1. MgCd3STe3 (Amm2), on the lattice of MgZn3STe3: r²SCAN mean distance to the nearest neighbour 2.533 Å, mean distance from the Cd site to its 4 nearest neighbours 2.619 Å
2. In4AlAs2Bi3 (Imm2), on the lattice of In4AlAs2Sb3: r²SCAN mean distance to the nearest neighbour 2.698 Å, mean distance from the Bi site to its 4 nearest neighbours 2.806 Å
3. HfMoTi2N4 (Pmmm), on the lattice of HfZrTi2N4: r²SCAN mean distance to the nearest neighbour 2.168 Å, mean distance from the Mo site to its 6 nearest neighbours 2.224 Å
4. ordered Mg0.5Cd0.5Se (P-4m2), on the lattice of MgCdS2: r²SCAN mean distance to the nearest neighbour 2.486 Å, mean distance from the Se site to its 4 nearest neighbours 2.499 Å